| formula | system | method | remark | initial-state In 1s core-electron binding energy (CEBE) relative to the mean of all In atoms, averaged across the 7 with bonds to 5 O [eV] | initial-state In 1s core-electron binding energy (CEBE) relative to the mean of all In atoms, averaged across the 9 with bonds to 6 O [eV] |
|---|---|---|---|---|---|
| amorphous In-Zn-O with In:Zn = 1:3 | 18 In atoms, defect-free, quenched sample 5 | r2SCAN | not checked against measurements; a learned potential made the glass | -0.01 | -0.06 |